crystal & symmetry & method & remark & energy relative to the composition-weighted average of HfGa$_3$ and HfZn$_3$ in their I4/mmm forms [meV/atom] \\
\hline
orthorhombic Hf$_2$ZnGa$_5$ & Cmmm & HSE & doubtful: the cell and its end members may not have kept one structure & 24.08 \\